Computed values

## α-cristobalite SiO2(101) with 4.9 single silanols per nm², (cyclopentadienyl)tris(dimethylamido)hafnium adsorbed, 1.63 nm² cell, gas at 10 Pa
transition-state theory on r2SCAN+rVV10 results
remark: not checked against measurements
log₁₀ of the equilibrium fractional surface coverage of the undissociated molecule at 250 °C, reactions excluded: -5.5

## bare Mo(110), full inhibitor layer of benzenethiol (bound by PhSH → C6H5S* + ½ H2), 1.54 nm² cell, 2.0 molecules per nm²
r2SCAN+rVV10 results
remark: this method missed its lab check on layers' densities and losses
layer-averaged reaction energy per molecule: -4.86 eV

## clean Cu(100), tricarbonyl(trimethylenemethane)ruthenium adsorbed on a full inhibitor layer of (dimethylamino)trimethylsilane (bound by SiMe3(NMe2) → SiC5H14N* + ½ H2; 2.0 per nm²), less one molecule per cell,, in-plane cell area 1.01 nm², pressure of the gas 10 Pa
transition-state theory on rev-vdW-DF2//r2SCAN+rVV10 results
remark: not checked against measurements; with estimated vibrations
log₁₀ of the equilibrium fractional surface coverage of the undissociated molecule at 250 °C, reactions excluded: -5.6

## aminated m-HfO<sub>2</sub>(001) slab carrying bridge-bonded NH<sub>2</sub> (3.8 nm⁻²) and bridge-bonded OH (3.8 nm⁻²), MoOCl4 adsorbed, 1.06 nm² of surface per supercell
transition-state theory on rev-vdW-DF2//r2SCAN+rVV10 results
remark: not checked against measurements; the slab has a lower form
Arrhenius desorption activation energy of the intact molecule at 250 °C: 0.84 eV
log10 of the rate coefficient for molecular desorption in s⁻¹ at 150 °C: 8.1
log10 of the rate coefficient for molecular desorption in s⁻¹ at 250 °C: 10.0
log10 of the rate coefficient for molecular desorption in s⁻¹ at 350 °C: 11.3
log10 of the rate coefficient for molecular desorption in s⁻¹ at 450 °C: 12.2

## clean Ru(0001), reaction Ru(acac)2(CO)2 → Ru(acac)2(CO)* + CO* (Ru(acac)2(CO)2 = bis(acetylacetonato)dicarbonylruthenium) at a full inhibitor layer of butanethiol (bound by BuSH → C4H9S* + ½ H2; 5.7 per nm²), in-plane cell area 1.57 nm², pressure of the gas 10 Pa
transition-state theory on optB88-vdW//r2SCAN+rVV10 results
remark: not checked against measurements; a surface atom is drawn up, over an unknown barrier; from a constrained structure, not a true saddle; the final products' energy is unknown; with estimated vibrations
log10 of the site-normalised net rate (s⁻¹) at 150 °C, parallel reactions not considered: -59.9
log10 of the site-normalised net rate (s⁻¹) at 250 °C, parallel reactions not considered: -49.1
log10 of the site-normalised net rate (s⁻¹) at 350 °C, parallel reactions not considered: -41.8

## clean TiN(100), H2 adsorbed on a full inhibitor layer of (dimethylamino)dimethyl(octyl)silane (bound by SiMe2(nOct)(NMe2) → SiC12H28N* + ½ H2; 1.1 per nm²), 1.78 nm² of surface per supercell
r2SCAN+rVV10 results
remark: this method missed its lab check on layers' densities and losses; the reference surface relaxed to a lower form
energy of molecular adsorption, with negative values meaning bound: -0.10 eV

## clean W(110), reaction [C2H5S]* + Hf(NMe2)4 → NMe2* + [C2H5S]Hf(NMe2)3 (Hf(NMe2)4 = tetrakis(dimethylamido)hafnium) at a full inhibitor layer of diethyl disulfide (bound by Et2S2 → 2 C2H5S*; 2.7 per nm²), 1.48 nm² of surface per supercell
r2SCAN+rVV10 results
remark: not checked against measurements
energy change of reaction from isolated reactants to adsorbed products: 0.84 eV
overall reaction energy, separated reactants to separated products: 0.84 eV

## amorphous Al2O3 with 7.2 OH per nm², reaction [C6H5N]H* + InMe3 → [C6H5N]InMe2* + CH4 (InMe3 = trimethylindium) at a full inhibitor layer of aniline (bound by aniline + OH* → C6H6N* + H2O; 4.5 per nm²), less one molecule per cell,, 1.11 nm² cell
r2SCAN+rVV10 results
remark: not checked against measurements; one patch of a glass that a learned potential made; the slab has a lower form
E<sub>TS</sub> relative to the separated reactants: 0.34 eV
transition-state energy relative to the adsorbed state: 1.55 eV
energy change of reaction from isolated reactants to adsorbed products: -0.97 eV
overall reaction energy, separated reactants to separated products: -1.07 eV